compound, symmetry, theory, net magnetization [μB/atom]
trigonal molybdenum mononitride, P3m1, r²SCAN, 0.00
monoclinic Hf3BN5, P2_1/c, r2SCAN+rVV10, 0.00
orthorhombic YPdRuO5, Pnma, r²SCAN, 0.00
triclinic CaAl2TaS6, P-1, r²SCAN, 0.00